r2SCAN meta-GGA predicts that Pt solute at the Σ5(210)[001] STGB in fcc Rh (solute on the Rh site 1.9 Å away from the interface plane, boundary area of 0.81 nm² per solute atom) (remark: this method missed its lab check) has a segregation energy from a substitutional site in bulk Rh (negative if bound) of -0.13 eV.